formula; symmetry; case; functional; remark; Pd impurity formation energy, referenced to bulk Pd and bulk W [eV]
WN; Pm-3m, cubic; Pd on the W site (Pd_W); RPBE on r2SCAN geometries; not checked against measurements; 3.20